Calculated properties

Formula & Symmetry & System & Method & Result & lab value \\
\hline
RbSc$_{21}$Se$_{30}$ & C2/m & - & r2SCAN & atomic volume 26.1 A^3/atom & - \\
NaPd$_{2}$Pt$_{6}$Si$_{6}$ & Cmm2 & - & r2SCAN & mass density 10.31 g/cc; E$_{compound}$ − E$_{competing}$ phases 104 meV atom⁻¹; atomisation energy per atom 5.39 eV atom⁻¹; density of states at the Fermi level 0.27 per eV per atom & - \\
full-Heusler Rh$_{2}$TiSn & - & (1 1 0)-oriented surface & r2SCAN & surface energy σ 1.25 J/m² & - \\
monoclinic hafnium(IV) oxide & P2$_{1}$/c & - & HSE06 & calculated electronic band gap 5.69 eV & band gap = 5.7 eV (monoclinic) \\
YMnSi & P4/nmm & - & SCAN & mass density 4.98 g/cc; density of states at the Fermi level 0.42 per eV per atom & - \\
Ni2O3 & R-3 & - & r2SCANh & atomic volume 8.9 A^3/atom & - \\
Ba$_{24}$ThZr$_{2}$RuO$_{32}$ & P4/mmm & - & r2SCAN & G 38 GPa; Young's modulus (Y) 97 GPa & - \\
GaGe$_{2}$Sb & I$\bar{4}$2d & - & r2SCAN+rVV10 & magnetic moment per atom 0.00 μB/atom & - \\
ordered Hf$_{2.5}$Zr$_{0.5}$S$_{4}$ & Pm & - & r2SCAN & atomic volume 19.1 A^3/atom & - \\
L10 NiPd & - & - & r2SCAN & atomic volume 12.9 A^3/atom & - \\
MgSc$_{2}$Se$_{4}$ (magnesium scandium selenide) & R3m & - & r2SCAN+rVV10 & mass density 4.11 g/cc; atomisation energy per atom 4.77 eV atom⁻¹ & - \\
GdTiNbO6 & Pna21 & - & r2SCAN & mass density 6.10 g/cc; E$_{compound}$ − E$_{competing}$ phases 4 meV atom⁻¹; atomisation energy per atom 6.96 eV atom⁻¹ & - \\
monoclinic Cu$_{6}$Sn$_{5}$ & - & - & r2SCAN & formation enthalpy 0.02 eV atom⁻¹ & formation enthalpy = -77.4 kJ/mol (η', 298 K) \\
HfZr$_{3}$N & Pmn2$_{1}$ & - & r2SCAN & formation enthalpy -0.82 eV atom⁻¹ & - \\
TaNbO$_{5}$ & I4$_{1}$md & - & r2SCAN & atomic volume 13.8 A^3/atom & - \\
RbAlS2 & C2/c & - & r2SCAN+rVV10 & magnetic moment per atom 0.00 μB/atom & - \\
La4Ga2O & I4/mmm & - & r2SCAN+rVV10 & calculated electronic band gap 0.00 eV & - \\
ordered Ge$_{0.2}$Si$_{0.8}$ & I4$_{1}$/a & - & r2SCAN & incompressibility 92 GPa & - \\
Zn2Au3TaO6 & C2/m & - & r2SCAN & magnetic moment per atom 0.00 μB/atom & - \\
lutetium aluminum garnet (Lu$_{3}$Al$_{5}$O$_{12}$) & - & lithium interstitial & r2SCAN, against HSE06's band edges & donor ionisation energy (E$_{C}$ − E$_{D}$) 0.55 eV; distance of the deepest charge transition level from the closer band edge 0.55 eV & - \\
CsPd$_{14}$AgBS$_{2}$ & P3 & - & r2SCAN & G 25 GPa; Young's modulus (Y) 67 GPa & - \\
BaPb2F6 & I4/mmm & - & r2SCAN+U & atomic volume 18.1 A^3/atom & - \\
MoCuCs$_3$SeS$_4$ & P2$_1$/m & - & r2SCAN+rVV10 & atomic volume 34.4 A^3/atom & - \\
UCo$_{2}$B$_{2}$ & I4/mmm & - & r2SCAN & formation enthalpy -0.37 eV atom⁻¹ & - \\
Zr$_{3}$Au$_{4}$Sn$_{4}$ & I$\bar{4}$2m & - & HSE06 & calculated electronic band gap 0.59 eV & - \\
MgPdBr6 & P-31c & (0001) surface & r2SCAN & surface energy σ 0.03 J/m² & - \\
Sr$_{3}$Ru$_{3}$O$_{13}$ & P$\bar{1}$ & - & r2SCAN & formation enthalpy -1.69 eV atom⁻¹ & - \\
Cd$_{23}$PtSe$_{24}$ & Cm & (1 0 0)-oriented surface & r2SCAN & surface energy σ 0.37 J/m² & - \\
ScNb$_{3}$O$_{6}$ & P6$_{3}$/mcm & - & r2SCAN & G 122 GPa; Young's modulus (Y) 297 GPa & - \\
HfNb$_{2}$C$_{3}$ & P$\bar{3}$m1 & - & r2SCAN & formation enthalpy -0.80 eV atom⁻¹ & - \\
Ba$_{3}$O$_{2}$(O$_{2}$) & P6$_{3}$/mmc & - & r2SCAN & incompressibility 52 GPa & - \\
Sr$_{2}$Ti$_{6}$O$_{13}$ & C2/m & - & r2SCAN+U+rVV10 & degree of elongation of the equilibrium particle shape 1.02; ECS flatness 1.24; proportion of the equilibrium particle surface occupied by the dominant facet type 21 %; mean specific surface energy of the Wulff polyhedron 1.16 J/m²; formation energy E$_{f}$ of 5 nm NPs -3.218 eV atom⁻¹; ECS sphericity 0.91 & - \\